Within PBEsol + SOC + Landauer transport, the Al-rich antiphase boundary on (1 0 0) with displacement vector 1/2[1 -1 1] in CsCl-type IrAl (remark: the same calculation in r2SCAN missed its lab check on pure metals' clean boundaries) is found to have an area-normalized resistance of 3.49 fΩ m², an average probability of electron reflection of 53.0 % and a Landauer–Büttiker conductance per unit area of 0.1519 ×10¹⁵ S/m².

Within LAK on r2SCAN geometries, an H atom (neighbours In at 1.89 Å (which has 5 O), In at 1.98 Å (5 O), In at 2.00 Å (5 O); nearest O at 2.39 and 2.39 Å) at an O vacancy holding one H (charge +1; as H on metal; the missing O was bonded to 4 In; nearest metals In at 2.2 Å, In at 2.3 Å, In at 2.5 Å, In at 2.7 Å and Zn at 2.9 Å) in amorphous indium-zinc oxide (5:1 In:Zn) (remark: such values missed their lab check, which had only other elements; a learned potential made the glass) is found to have a ²H NMR quadrupolar coupling parameter C_Q of -0.045 MHz and an EFG tensor asymmetry of 0.41.

Within ωB97M-V//ωB97X-D3(BJ), VOF<sub>2</sub>⁺ formation from gaseous VOF<sub>3</sub>⁺ by neutral loss of F (remark: not checked against measurements) is found to have a dissociation energy at 0 K of 2.24 eV.

A free-standing (110) slab, 0.75 nm thick, of titanium nitride (space group Fm-3m) (thickness of 5 atomic planes) was studied in RPBE on rescaled r2SCAN geometries, where its DOS at E<sub>F</sub> equals 0.536 states/(eV atom).

A surface Si atom (bonded to 3 Si, and to C of the adsorbate; 0.3 Å below the adsorbate-free surface's top heavy atom) beside reacted Si(OEt)4 (split into C6H15O3Si (on Si) and C2H5O (on Si)) on bare (100)-oriented silicon surface with asymmetric dimers in a primitive (2×2) pattern (adsorbed at an areal density of 0.85/nm²) was studied in r2SCAN ΔSCF on r2SCAN+rVV10 geometries (remark: its lab check passed, but had no case like this; other products may be lower), where its silicon 2p3/2 ionisation energy referred to the adsorbate-free surface's vacuum level after calibration against a single measured line equals 104.64 eV, its Si 2p3/2 BE shift from the substrate signal equals 0.40 eV, its Si 2p3/2 CLS in the initial-state approximation, relative to the substrate peak equals 0.22 eV and its relaxation contribution to the Si 2p3/2 chemical shift with respect to the substrate peak equals 0.18 eV.

Within DD-PBE0, the nitrogen-on-oxygen substitutional defect in amorphous indium-gallium-zinc oxide (In:Ga:Zn molar ratio of 1:1:2) (nearest neighbors of the original O atom: In (2.04 Å), Zn (2.07 Å), Zn (2.10 Å), In (2.17 Å)) (remark: a learned potential made the glass; not checked against measurements, and a related check on crystals missed; one site in one model) is found to have a (+/-) charge transition level below the CBM of 1.25 eV and a (+/-) charge transition level above the VBM of 2.25 eV.

a free-standing (001) film of 8 cation layers cut from monoclinic (P21/c) Hf0.5Zr0.5O2 (Hf and Zr in alternate planes, bare) was studied in r2SCAN+rVV10 (remark: not checked against measurements), where its mean cation Bader charge Q<sub>B</sub> in cation layer 1 from the higher-vacuum-level side equals 2.60 e, its mean cation Bader charge Q<sub>B</sub> in cation layer 2 from the higher-vacuum-level side equals 2.66 e, its mean cation Bader charge Q<sub>B</sub> in cation layer 3 from the higher-vacuum-level side equals 2.66 e, its mean cation Bader charge Q<sub>B</sub> in cation layer 4 from the higher-vacuum-level side equals 2.66 e, its mean cation Bader charge Q<sub>B</sub> in cation layer 5 from the higher-vacuum-level side equals 2.66 e and its mean cation Bader charge Q<sub>B</sub> in cation layer 6 from the higher-vacuum-level side equals 2.66 e.

the aqueous cleavage of the Hf-O bond of Hf(OH)3-OZr(OH)3 (a cluster model of doped or mixed HfO2) by HF (3 further explicit waters, etchant at 1 mol/L, a path on which the metal first binds the new group) was studied in LC-ωPBE-D3(BJ)/SMD//B3LYP-D4 (remark: this method missed its lab check; the metal has fewer neighbors than in many solids, so may react far more easily than its film; the metal may hold too few waters; ωB97M-V's barriers on metals are below measured ones; forms with a further bridge, which can be much lower, were left out), where its activation free energy at 25 °C (largest rise from the reactants or any earlier minimum) equals 74.4 kJ mol⁻¹ and its per-bond log10 TST rate (rate in s⁻¹) for 1 M etchant at T = 25 °C equals -0.2.

An O atom (bonded to 1 In and 2 Ga at 1.87 to 2.12 Å) in amorphous indium-gallium oxide (1:5 In:Ga) (undefected host, quenched structure no. 1) was studied in DFT-r2SCAN (remark: such values missed their lab check; a learned potential made the glass), where its nuclear quadrupole coupling constant C_Q of ¹⁷O equals 5.81 MHz and its EFG tensor asymmetry equals 0.56.

The etch step (*O)3Si(OH) + HF(g) + H2O(g) → (*O)2SiF(OH) + *OH + H2O(g) (HF breaking the Si-O back bond, with H2O as the proton's relay) on amorphous SiO<sub>2</sub> with a surface concentration of 1.4 free –OH sites/nm² (surface Si with pre-reaction bonds to O of 1.62, 1.63, 1.65 and 1.66 Å, of which the 1.66 Å one breaks, lateral cell area 1.45 nm²) was studied in HSE06-D3(BJ)//r2SCAN+rVV10 (remark: not checked against measurements; one patch of a glass that a learned potential made; one site of one small amorphous model; the surface is metastable, as it has a lower form), where its reaction energy before product desorption (relative to isolated reactants) equals -2.63 eV.

Within ωB97M-V//ωB97X-D3(BJ), gaseous GaCl3(OMe2) (name: trichloro(dimethyl ether)gallium) is found to have a gallium 4s content of the orbital containing the added electron in the fragmented negative ion of 36 %, a chlorine 3p content of the orbital containing the added electron in the fragmented negative ion of 34 %, a gallium 4p content of the orbital containing the added electron in the fragmented negative ion of 23 %, a proportion of the fragmented anion's extra-electron orbital not accounted for by shells occupied in the isolated atoms of 6 % and a r.m.s. radius of the captured electron's orbital in the anion after dissociation of 2.0 Å.

The added Ir atom (originally bonded to 3 Ir) carrying 2 Cl and 3 CO on (111) surface of iridium with one adatom (A = 1.59 nm² per surface cell) was studied in r2SCAN+rVV10 (remark: a state may be metastable), where its Bader net atomic charge (NAC) of Ir equals 0.71 e, its total Bader charge of the ligands equals -1.36 e, its outward displacement of the Ir atom equals 0.63 Å, its smallest bond length linking the iridium atom to the surface equals 2.77 Å and its no. of Ir-surface bonds left equals 2.

A Zn atom (bonded to 4 O at 1.87 to 2.05 Å) in amorphous InGaZnO4 of low density (4.75 g/cm³) (defect-free, quenched sample 5) was studied in HSE06 on r2SCAN geometries (remark: such values missed their lab check; a learned potential made the glass), where its nuclear quadrupole coupling constant C_Q of ⁶⁷Zn equals 27.5 MHz.

HCl on 1L h-BN, free-standing (undissociated, 0.74 molecules/nm²) was studied in r2SCAN+rVV10 (remark: not checked against measurements), where its adsorption energy, defined as E(adsorbate/surface) − E(surface) − E(free adsorbate) equals -0.19 eV.

The reaction CBr4(g) → CBr3* + Br* (dissociative adsorption; CBr3 goes to the P atom and Br to the In atom) at two top atoms that surface each other across a trough (bare In and bare P) on clean InP(110) surface (lateral cell area of 1.47 nm²) was studied in r2SCAN+rVV10 (remark: not checked against measurements; other bonds change too), where its product energy referenced to the separated reactants equals -2.12 eV.

AlMe2Cl adsorbed on bare zinc-blende ZnS(110) (undissociated, 0.82 molecules/nm²) was studied in RPBE-D3//r2SCAN+rVV10 (remark: the same calculation in r2SCAN+rVV10 missed its lab check), where its adsorption energy referenced to half a gas-phase [AlMe2Cl]2 molecule equals -0.83 eV.